Computed values

Calculations on Eu5Ta4O15 in P-3m1, no. 164 with DFT-r2SCAN yield a net magnetization of 0.3 μB per atom. Calculations on Rb2MgMnH6 in P-3m1, no. 164 with DFT-r2SCAN yield a net magnetization of 0.0 μB per atom. With DFT-r2SCAN, we obtain for La2CoNi3Si4 in P-4m2 a net magnetization of 0.2 μB per atom. With DFT-r2SCAN, we obtain for Y2Co3Ni in R-3m, no. 166 a net magnetization of 0.5 μB per atom. With DFT-r2SCAN, we obtain for Sr2MgRhO6 in I4/m, no. 87 a net magnetization of 0.0 μB per atom. Calculations on GdNpPO in Pmc2_1, no. 26 with DFT-r2SCAN yield a net magnetization of 0.0 μB per atom. Calculations on K4TcO4 in C2/m, no. 12 with DFT-r2SCAN yield a net magnetization of 0.0 μB per atom. With r²SCAN+U+rVV10, we obtain for Rb2CrCl4 (dirubidium chromium tetrachloride) in I4/mmm, no. 139 a net magnetization of 0.6 μB per atom. With r²SCAN+U+rVV10, we obtain for RbVBr3 in P6_3/mmc, no. 194 a net magnetization of 0.0 μB per atom. Calculations on TiTaNbW in F-43m, no. 216 with DFT-r2SCAN yield a net magnetization of 0.0 μB per atom. With DFT-r2SCAN, we obtain for ScNb2Zn6 in P6/mmm, no. 191 a net magnetization of 0.1 μB per atom. With DFT-r2SCAN, we obtain for La4Ir6O19 in I23 a net magnetization of 0.1 μB per atom. With r²SCAN+U, we obtain for BaCu2F6 in C2/m, no. 12 a net magnetization of 0.0 μB per atom. With DFT-r2SCAN, we obtain for La5IrIn in P4/mmm, no. 123 a net magnetization of 0.0 μB per atom. Calculations on Ti6CSb2 in I4/mmm with DFT-r2SCAN yield a net magnetization of 0.0 μB per atom. Calculations on K2NpF6 in Immm, no. 71 with DFT-r2SCAN yield a net magnetization of 0.3 μB per atom. With DFT-r2SCAN, we obtain for Nb2Co3Zn in P6_3/mmc, no. 194 a net magnetization of 1.1 μB per atom. Calculations on Sr3CoRuO6 in C2/c, no. 15 with r²SCAN+U yield a net magnetization of 0.0 μB per atom. Calculations on Sc3Mg in P4/mmm, no. 123 with DFT-r2SCAN yield a net magnetization of 0.5 μB per atom. With DFT-r2SCAN, we obtain for CeCo3B2 in P6/mmm a net magnetization of 0.0 μB per atom. Calculations on Ti4NbMn in C2/m, no. 12 with DFT-r2SCAN yield a net magnetization of 0.0 μB per atom. With DFT-r2SCAN, we obtain for ZrTi4Ga2 in Cmmm, no. 65 a net magnetization of 0.0 μB per atom. Calculations on KTlMn2Cl6 in C2/c, no. 15 with r²SCAN+U+rVV10 yield a net magnetization of 0.0 μB per atom. Calculations on Cr3GeC in Cmcm, no. 63 with DFT-r2SCAN yield a net magnetization of 0.0 μB per atom.